Calculated properties

| Crystal | Space group | Case | Method | Remark | Result |
|---|---|---|---|---|---|
| ZrSnS4 | - | sheet, on the lattice of TiSnS4 | optB88-vdW | - | electron affinity 6.35 eV |
| orthorhombic CGe3Si3Ta | Pmm2 | - | DFT-PBEsol | - | ρ_calc 6.604 g/cc; mean nearest-neighbor separation 2.223 angstrom; lattice constant a 3.339 angstrom; cell length b 7.847 angstrom; c lattice constant 4.752 angstrom; mean distance d_avg of the 4 nearest atoms from the Ta site 2.750 angstrom |
| Sr2SeSO2 | Cc | +1% biaxial strain in the (001) plane | HSE06@PBE | - | computed energy gap 2.40 eV |
| monoclinic Ag4Mn3O8Zn | C2/m | - | PBE+U | - | lattice constant a 10.68 angstrom; cell length b 6.115 angstrom; c lattice constant 6.488 angstrom; β (conventional cell) 114.3 ° |
| monoclinic LaO6Pb2Ta | C2/m | - | DFT-PBEsol | - | hole effective mass m_h* harmonically averaged over directions 0.819 m₀ |
| K2La2Si3O10 | I4/mmm | - | DFT (r2SCAN) | - | ρ_calc 5.084 g/cc; mean nearest-neighbor separation 1.936 angstrom; lattice constant a 3.581 angstrom; c lattice constant 30.58 angstrom; mean distance d_avg of the 5 nearest atoms from the K site 2.628 angstrom |
| rhombohedral Bi2HfMgO6 | R3 | - | MACE-MPA-0 (machine-learned potential) | - | elastic constant C44 38.63 GPa; ν_VRH 0.305; longitudinal wave speed c_L in a polycrystal 4.232 km s⁻¹; transverse wave speed c_T in a polycrystalline solid 2.241 km s⁻¹; Debye characteristic temperature from elastic data 309.8 K |
| monoclinic AlB5P6 | Cm | - | TPSS | doubtful: it includes the strain energy of another functional's geometry | ΔH_f -0.30 eV/atom |